First-principles data

BEEF-vdW gives Al5Ba4 (space group P-3m1) (compare: structure) a formation energy in BEEF-vdW of -0.216 eV per atom, a spread of the formation energy over BEEF-vdW's ensemble of 0.118 eV per atom, a spread of the energy above the lower structure in its try's report of 8 meV per atom and a share of the ensemble in which it lies below the lower structure in its try's report of 0.0 %.

BEEF-vdW gives Ni2RhZn2 (space group Cmmm) (compare: mixture) a formation energy in BEEF-vdW of -0.234 eV per atom, a spread of the formation energy over BEEF-vdW's ensemble of 0.040 eV per atom, a spread of the energy above the mixture of its competing phases of 6 meV per atom and a share of the ensemble in which it lies below the mixture of its competing phases of 0.0 %.

BEEF-vdW predicts that AsNiSi3 (space group P-3m1) (compare: mixture) has a formation energy in BEEF-vdW of -0.166 eV per atom, a spread of the formation energy over BEEF-vdW's ensemble of 0.074 eV per atom, a spread of the energy above the mixture of its competing phases of 23 meV per atom and a share of the ensemble in which it lies below the mixture of its competing phases of 6 %.

BEEF-vdW gives CdCs2Pt3Tl4 (space group P6/mmm) (compare: mixture) a formation energy in BEEF-vdW of -0.189 eV per atom, a spread of the formation energy over BEEF-vdW's ensemble of 0.085 eV per atom, a spread of the energy above the mixture of its competing phases of 58 meV per atom and a share of the ensemble in which it lies below the mixture of its competing phases of 45 %.